Calculated properties

At the PBEsol ΔSCF on r²SCAN+rVV10 geometries level, a Zr atom (in C6H17N2OZr; bonded to 2 N and O, and to 2 O of the surface) of the adsorbed product of the step O-Zr(NEtMe)3* + H2O → O-Zr(NEtMe)2(OH)* + HNEtMe (earlier: Zr(NEtMe)4 binds at O-H and loses NEtMe as HNEtMe) on hydroxylated (-111) face of monoclinic-phase ZrO2 bearing 4.5 bridging OH groups per square nanometer (coverage 0.75 × 10¹⁴ cm⁻²) (remark: not checked against measurements; the product may have lower forms; less sure for a transition metal in a compound) shows a core-level Zr 3d5/2 binding-energy shift (relative to Zr bonded to 4 N in gaseous Zr(NEtMe)4) of 0.44 eV.